First-principles data

hafnon (HfSiO$_4$), bismuth at the hafnium position (BiHf), charge 0, spin 1/2, about D2d symmetry, nucleus: Si with 4 O at 1.62 to 1.63 Å, 3.03 Å from the atom with the most spin, mean of 2 alike by DFT-HSE06 (remark: the isotropic part lacks core polarization) -> isotropic ²⁹Si hyperfine coupling a 5.26 MHz, axial ²⁹Si hyperfine coupling b (A∥ = a + 2b) -0.54 MHz
4H-SiC, magnesium–aluminum defect pair (MgSi–AlSi), 4H polytype, charge -1, spin 1, on the hexagonal site of Si and the quasi-cubic site of Si, about Cs symmetry, nucleus: Si with 4 C at 1.85 to 1.89 Å, 3.84 Å from the atom with the most spin, mean of 2 alike by DD-PBE0 on HSE06 geometries (remark: the isotropic part lacks core polarization) -> isotropic ²⁹Si hyperfine coupling a 12.3 MHz, axial ²⁹Si hyperfine coupling b (A∥ = a + 2b) -0.53 MHz
zinc blende Si$_{0.5}$Ge$_{0.5}$ [F-43m], silver at the silicon position (AgSi), an ordered alloy, charge -1, spin 1, about C3v symmetry, nucleus: Si with 4 Ge at 2.40 Å, 7.84 Å from the atom with the most spin, mean of 6 alike by DD-PBE0 on HSE06 geometries (remark: the ground state is unsure; the isotropic part lacks core polarization) -> isotropic ²⁹Si hyperfine coupling a -5.26 MHz, axial ²⁹Si hyperfine coupling b (A∥ = a + 2b) -1.21 MHz
zircon-type ZrSiO$_4$, aluminum at the silicon position (AlSi), charge 0, spin 1/2, about Cs symmetry, nucleus: Si with 4 O at 1.62 to 1.63 Å, 3.55 Å from the atom with the most spin, mean of 2 alike by DD-PBE0 on HSE06 geometries (remark: a lower, rearranged state exists; the isotropic part lacks core polarization) -> isotropic ²⁹Si hyperfine coupling a 1.05 MHz, axial ²⁹Si hyperfine coupling b (A∥ = a + 2b) -0.32 MHz
diamond cubic Si [Fd-3m], B on Si's site next to interstitial Ni, charge 0, spin 1/2, about Cs symmetry, nucleus: Si with 4 Si at 2.36 to 2.38 Å, 2.93 Å from the atom with the most spin, mean of 2 alike by r2SCAN on HSE06 geometries (remark: another electronic state than HSE06's; the isotropic part lacks core polarization) -> isotropic ²⁹Si hyperfine coupling a 0.58 MHz, axial ²⁹Si hyperfine coupling b (A∥ = a + 2b) 0.28 MHz
alpha-quartz SiO2 [P3221], Ir on Si's site, charge -2, spin 1/2, about C1 symmetry, nucleus: Si with 4 O at 1.58 to 1.65 Å, 2.96 Å from the atom with the most spin by DFT-HSE06 (remark: the isotropic part lacks core polarization) -> isotropic ²⁹Si hyperfine coupling a -10.4 MHz, axial ²⁹Si hyperfine coupling b (A∥ = a + 2b) -1.46 MHz
Si$_2$N$_2$O [Cmc2$_1$], scandium at the silicon position (ScSi), charge +1, spin 1, about C1 symmetry, nucleus: Si with 1 O at 1.61 Å and 3 N at 1.71 to 1.75 Å, 1.75 Å from the atom with the most spin by PBEsol on HSE06 geometries (remark: the isotropic part lacks core polarization) -> isotropic ²⁹Si hyperfine coupling a 10.6 MHz, axial ²⁹Si hyperfine coupling b (A∥ = a + 2b) -0.07 MHz